## bare (001) surface of monoclinic HfO2, C atom (bonded to 3 H and C; one of 2 alike) of intact adsorbed AlMe2(OiPr), surface concentration Γ = 0.95 nm⁻²
r2SCAN on r2SCAN+rVV10 geometries results
remark: the surface is metastable, as it has a lower form; at best metastable, as a reacted form is lower; a bond of the surface opens
Bader charge of C (ground state): -0.01 e
Bader charge of C (with the core hole, counting its charge): -1.11 e
adsorbate's gain of Bader electrons with the core hole (which overstates the charge transfer): 0.11
range of the initial-state C 1s shifts over the like atoms (highest less lowest): 0.20 eV

## amorphous In-Ga oxide (In:Ga = 1:1), In atom (neighbours O at 2.04, 2.05, 2.10 and 2.28 Å; nearest metal Ga at 3.07 Å; 2.33 Å from the defect) at an O vacancy with one H 3.4 Å away (charge 0; as H on metal; the missing O was bonded to 3 In and 1 Ga; the metals nearest to the vacant site are In at 1.6 Å, Ga at 2.2 Å, In at 2.3 Å, In at 3.3 Å and Ga at 3.6 Å)
LAK on r2SCAN geometries results
remark: a learned potential made the glass; this form is never the stable one in HSE06
net s spin on the atom (in its PAW sphere): 0.023 electrons
net p spin on the atom (in its PAW sphere): 0.034 electrons
net d spin on the atom (in its PAW sphere): 0.013 electrons

## reaction Hf(NH3)Cp2Cl* → Hf(NH3)Cp2* + Cl* on Hf/N-terminated HfN(100)
harmonic transition-state theory on rev-vdW-DF2 results
remark: this method missed its lab check on barriers
log10 of the forward rate constant in s⁻¹ (200 °C): 7.7
log10 of the forward rate constant in s⁻¹ (300 °C): 8.6
log10 of the forward rate constant in s⁻¹ (400 °C): 9.3
log10 of the backward rate constant in s⁻¹ (300 °C, per site at unit coverages): 0.1

## the gas-phase protolysis Ti(CH3)2Cp2 + CH3OH → Ti(CH3O)(CH3)2Cp + CpH
transition-state theory with Eckart tunneling on ωB97M-V//ωB97X-D3(BJ) results
remark: this method missed its lab check on rates; part of the path wasn't followed, so the barrier may be higher
log10 of the reaction probability per collision (100 °C, high-pressure limit): -16.2
log10 of the reaction probability per collision (200 °C, high-pressure limit): -13.9
log10 of the reaction probability per collision (300 °C, high-pressure limit): -12.4
log10 of the reaction probability per collision (400 °C, high-pressure limit): -11.3

## Si(100)-(2×1) with every dimer capped by one OH and one H, the OH groups aligned on one side of the row, C atom (in a molecule with no bond to the surface; bonded to H, 2 C and Hf; one of 5 alike) of intact adsorbed HfCp(NMe2)3, surface concentration Γ = 0.85 nm⁻²
HSE06 ΔSCF on r2SCAN+rVV10 geometries results
remark: not checked against measurements; the surface is metastable, as it has a lower form
core-level C 1s binding-energy shift (relative to C bonded to H, 2 C and Hf in gaseous HfCp(NMe2)3): -0.22 eV

## MgZn3Se4 (P-43m), Sr on Mg's site, an ordered alloy
DD-RSH-CAM results
distance from the Sr atom to its nearest neighbour, Se (charge +2): 2.85 Å
displacement of the Sr atom from the lattice site (charge +2): 1.81 Å
distance from the Sr atom to its nearest neighbour, Se (charge 0): 2.85 Å
displacement of the Sr atom from the lattice site (charge 0): 0.04 Å

## amorphous In-Ga-Zn-O (In:Ga:Zn = 4:1:1), Ga atom (bonded to 4 O; 3.84 Å from the defect) at interstitial H (charge -1; as H on metal; nearest metals Zn at 1.8 Å, In at 1.8 Å, Zn at 3.2 Å, Ga at 3.4 Å and Ga at 3.7 Å)
r²SCAN results
remark: such values missed their lab check; a learned potential made the glass; usually not the lowest form at this charge; includes a lasting rearrangement of the glass
quadrupole coupling C_Q of ⁷¹Ga: 15.8 MHz
field-gradient asymmetry η: 0.88

## clean Cu(110), ordered monolayer of the amine C10H6F17N (R-NH2 → RNH2*, R = 1H,1H,2H,2H-perfluorodecyl), 2.79 molecules per square nanometre, with 1 in the computational cell
rev-vdW-DF2 results
remark: this kind of calculation missed its lab check; such tilts were far too large
tilt of the tails from the surface normal: 49 degrees

## amorphous In-Ga-Zn-O (In:Ga:Zn = 3:2:1), O atom (bonded to 2 In and 1 Ga; 3.56 Å from the defect) at an O vacancy holding two H (charge +2; as one H on metal and a hydroxyl; the missing O was bonded to 2 In and 1 Ga; nearest metals In at 2.0 Å, In at 2.1 Å, Ga at 2.8 Å, Ga at 3.0 Å and Ga at 3.4 Å)
r²SCAN results
remark: not checked against measurements; a learned potential made the glass; without the cell's charged background, about 0.2 eV higher per unit of positive charge; with the core hole its sign may differ
initial-state O 1s binding-energy shift (relative to its element's mean in the defect-free film): -0.09 eV
initial-state O 1s binding-energy shift (relative to the same atom without the defect): -0.04 eV

## reaction Sc(MeCp)2* + H* → Sc(MeCp)* + MeCpH* on Sc/Si-terminated ScSi(010) (axes c < a < b), MeCpH: 1-methylcyclopentadiene
RPBE//rev-vdW-DF2 results
remark: the saddle is only one stage's, and another may be higher; DFT didn't follow the whole path
activation barrier from the separately adsorbed reactants: 2.30 eV

## α-cristobalite SiO2(101) with 4.9 single silanols per nm², C atom (in C12H31GaN3; bonded to 3 H and C; C-C 1.51 Å) of reacted Ga(NEt2)3 (turned into C12H31GaN3 (with H from the slab, on O)), coverage 0.61 per nm²
PBEsol ΔSCF on r2SCAN+rVV10 geometries results
remark: not checked against measurements; other products may be lower
core-level C 1s binding-energy shift (relative to C bonded to 3 H and C in gaseous Ga(NEt2)3): 0.98 eV

## clean Mo(110), band of the Mo-C stretch of C bonded to three Mo, O and Ru (one mode per cell) at the reacting site after the step Ru(dmbd)(CO)3 → Ru(dmbd)(CO)2* + CO* (dmbd = 2,3-dimethylbutadiene), 1.1 nm² surface cell
rev-vdW-DF2 results
remark: not checked against measurements; the product may have lower forms
infrared intensity (per cell, field normal to the surface): 1.0 km/mol

## amorphous Ga2O3 (a-Ga2O3), O atom (neighbours Ga at 1.84 Å (which has 5 O), Ga at 1.90 Å (3 O), Ga at 2.04 Å (5 O); 3.22 Å from the defect) at an O vacancy holding one H (charge 0; as H on metal; the missing O was bonded to 3 Ga; nearest metals Ga at 1.9 Å, Ga at 2.1 Å, Ga at 2.3 Å, Ga at 3.1 Å and Ga at 3.1 Å)
r²SCAN results
remark: not checked against measurements; a learned potential made the glass; this form is never the stable one in HSE06
isotropic ¹⁷O hyperfine coupling: -139 MHz
principal ¹⁷O hyperfine value (smallest in size): -126 MHz
principal ¹⁷O hyperfine value (middle in size): -127 MHz
principal ¹⁷O hyperfine value (largest in size): -165 MHz

## added nitrogen atom in amorphous Ta50C25N25, in one cell, at the highest saddle of the easiest endless path, with nearby atoms Ta 2.01, C 2.06, Ta 2.09, Ta 2.13 Å away, without zero-point energy
RPBE on rescaled r2SCAN geometries results
remark: not checked against measurements; a most stable site has a host atom moved to another place, and a lower one may have been missed; exchange with the host's own atoms wasn't searched, and may be easier; for H in metallic glasses such barriers are mostly above the measured ones; a learned potential made the glass
activation energy of diffusion: 2.86 eV

## cubic diamond (carbon), sulfur–beryllium defect pair (S_C–Be_C), charge -1, spin 1/2, about Cs symmetry, nucleus: S with 3 C at 1.70 to 1.78 Å and 1 Be at 1.76 Å, part of the defect and with the most spin
HSE06 results
remark: the isotropic part lacks core polarization
principal ³³S hyperfine value (smallest in size): -4.46 MHz
principal ³³S hyperfine value (middle in size): -7.46 MHz
principal ³³S hyperfine value (largest in size): 71.9 MHz

## wurtzite gallium mononitride, substitutional molybdenum impurity at the gallium site, charge +1, spin 1, about C3v symmetry, nucleus: Ga with 4 N at 1.93 to 1.99 Å, 3.17 Å from the atom with the most spin, mean of 3 alike
DD-PBE0 on HSE06 geometries results
remark: the isotropic part lacks core polarization
isotropic ⁶⁹Ga hyperfine coupling a: 51.7 MHz
axial ⁶⁹Ga hyperfine coupling b (A∥ = a + 2b): 2.67 MHz